Calculated properties

We ran DFT-r2SCAN on tetragonal Li12Ca2La2Te3 (space group P4/nmm) and found that its net magnetic moment μ is 0.00 μ_B/atom. We ran DFT-r2SCAN on tetragonal AuI (space group P4_2/ncm) and found that its G-modulus is 4 GPa and its elastic modulus is 10 GPa. We ran derived from AMSET without the carriers' screening of phonons (r2SCAN's bands fitted to HSE06's, with spin-orbit coupling), and from the phonons' Boltzmann equation (r2SCAN+rVV10) on BaSrBiI (space group R3m) (temperature: 900, bands: hse06, carriers: electrons, doping: 19) and found that its peak n-type ZT at 900 K with the lattice thermal conductivity scaled from 300 K is 1.59. When tetragonal Mg2VCO2 (space group I4/mmm) is calculated with DFT-r2SCAN, the ΔHf is -2.10 eV atom⁻¹. When cubic PtCuBe2 (space group Fm-3m) is calculated with r2SCAN+rVV10, the G-modulus is 68 GPa and the elastic modulus is 183 GPa. When B2 VMn is calculated with DFT-r2SCAN, the imaginary part of the interband dielectric function averaged over 800–2500 nm is 24.2, the spectrally averaged (700–1350 nm) volume-normalised absorption of a small nanosphere in water is 5.7 μm² per μm³ and the spectrally averaged (400–700 nm) volume-normalised absorption of a small nanosphere in water is 9.5 μm² per μm³. We ran r2SCAN+rVV10 on ZnO (space group P4/nmm) and found that its calculated density is 6.12 g cm⁻³, its energy above the lowest-energy combination of other phases is 332 meV/atom and its cohesion energy is 3.60 eV atom⁻¹. Measurements on ZnO (P63mc) find a density of 5.6 g/cm³ (pigment) and a cohesive energy of 728.18 kJ/mol, or 3.7735 eV per atom (enthalpy of atomisation at 298.15 K). When tetragonal MgZnBe2Te4 (space group I-4) is calculated with DD-r2SCANH with spin-orbit coupling, the calculated bandgap is 2.96 eV. We ran r2SCAN+rVV10 on hexagonal CuZn (space group P-6m2) and found that its ħω_p,a is 8.74 eV, its Drude plasma frequency for E ∥ b is 8.74 eV, its ħω_p,c is 9.48 eV and its maximum plasma frequency over all directions is 9.48 eV. When cubic CoHfTe (space group F-43m) is calculated with DFT-r2SCAN, the net magnetic moment μ is 0.00 μ_B/atom. When rhombohedral TiVO3 (space group R-3) (gap: own, wavelength: 589, thickness: 500) is calculated with r2SCAN+U with independent particles and r2SCAN+U's gap, the difference in optical absorption threshold between polarizations is 0.00 eV, the optical absorption coefficient α at 589 nm is 32.98 per μm, the theoretical maximum solar cell efficiency for a film 500 nm thick is 23.5 % and the high-frequency dielectric constant ε∞ in the independent-particle approximation is 9.43. We ran strained cells' levels (r2SCAN, without spin-orbit coupling) on emplectite (BiCuS2) (temperature: 600, bands: hse06, carriers: electrons, doping: 19) and found that its electron deformation potential is 1.7 eV. When delafossite AuAlO2 (space group R-3m) is calculated with DFT-r2SCAN, the bulk modulus K is 195 GPa. When trigonal Li2In3Ge3 (01-13) (space group P-3m1) is calculated with DFT-PBEsol, the surface energy σ is 0.60 J m⁻². We ran anisotropic Eliashberg theory in r2SCAN on orthorhombic YTcRu (space group Ima2) (spin-orbit: if heavy) and found that its anisotropic Eliashberg Tc (r2SCAN, with any spin-orbit correction) is 8.7 K. When monoclinic Ca2YC6 (space group C2/m) is calculated with r2SCAN, for the best-conducting or the mean polarisation, the lowest plasmon energy (best-conducting or mean polarization) is 2.12 eV.